First-principles data

We ran r²SCAN on LaLi5 [F-43m] and found that its N(E) within ~0.2 eV of EF is 0.567 states/eV per atom, its G_Hill is 8.75 GPa, its polycrystalline Young's modulus (Hill) is 22.42 GPa, its elastic stiffness c11 is 27.78 GPa, its elastic stiffness c12 is 11.69 GPa and its elastic stiffness c44 is 9.25 GPa.
When LiMnAu4Zn2 [P4/mmm, #123] is calculated with r²SCAN (remark: not the ground state), the total magnetic moment per atom is 0.5 μB per atom.
We ran PET-MAD-S 1.6 (machine-learned potential) on MgHg4Zn3Se8 [P3m1, #156] and found that its elastic stiffness c44 is 15.72 GPa, its Poisson's ratio (Voigt–Reuss–Hill average) is 0.343, its longitudinal sound velocity vl (polycrystalline) is 3.390 km s⁻¹, its S-wave velocity of the polycrystalline material is 1.656 km s⁻¹ and its Debye temperature from elastic constants is 185.7 K.
When NbCo2B4 [Immm, #71] is calculated with PBEsol (remark: without LO-TO splitting), the highest-frequency Γ mode without LO–TO splitting is 820 cm⁻¹.
We ran MACE-MPA-0 (machine-learned potential) on Sc3CuO [Cmcm, #63] and found that its enthalpy of formation is -1.4 eV/atom.
When Ti6C [P-31m] is calculated with PBEsol, the N(E) within ~0.2 eV of EF is 0.946 states/eV per atom.
When TiMn4Mo [F-43m, #216] is calculated with HSE06 (remark: without LO-TO splitting), the highest-frequency Γ mode without LO–TO splitting is 327 cm⁻¹.
We ran PBEsol on HfZrTa4Mo2C6 [Pm, #6] and found that its cell volume per atom is 12 Å³ per atom.
When Ga3Al5As8 [Cm, #8] (uniaxial [001] strain of +0.75%) is calculated with r²SCAN, the calculated band-gap energy is 1.4 eV.
We ran HSE06 on BaTiP2 [P4/nmm, #129] and found that its calculated band-gap energy is 0.0 eV.
We ran r²SCAN on BiVCl6 [R-3] (-2% uniaxial strain along [0001]) and found that its maximum atom-resolved spin moment is 1.859 μB, its energy difference ΔE with respect to the unstrained lattice is 1.449 meV per atom and its uniaxial stress σ (positive in tension) is -0.844 GPa.
When ScAgSi2 [P4/nmm] is calculated with r²SCAN, the calculated density is 5.128 g/cm3, the average distance from each atom to its closest neighbor is 2.724 angstrom, the a-axis lattice constant is 3.866 angstrom, the lattice constant c is 9.057 angstrom and the ⟨d⟩ from the Sc site to its 8 NNs is 2.820 angstrom.
When Zn4SiGeO8 [C2/m] is calculated with SevenNet-l3i5+D3(BJ) (machine-learned potential), the G_Hill is 66.47 GPa, the polycrystalline Young's modulus (Hill) is 177.3 GPa, the Poisson's ratio (Voigt–Reuss–Hill average) is 0.333, the longitudinal sound velocity vl (polycrystalline) is 6.889 km s⁻¹, the S-wave velocity of the polycrystalline material is 3.445 km s⁻¹ and the Debye temperature from elastic constants is 527.4 K.
When Ta2SnS2Se4 [P3m1, #156] is calculated with vdW-DF2, the cell volume per atom is 26 Å³ per atom.
We ran PBEsol on Al2Te3 [I41md] and found that its cell volume per atom is 35 Å³ per atom.
We ran PBEsol on Zr3Ni4Ge2Si2 [Immm, #71] ((010) biaxial strain, ε = +2%) and found that its N(E) within ~0.4 eV of EF is 0.426 states/eV per atom, its energy difference ΔE with respect to the unstrained lattice is 11.89 meV per atom and its direction-averaged in-plane stress σip (positive for tension) is 6.301 GPa.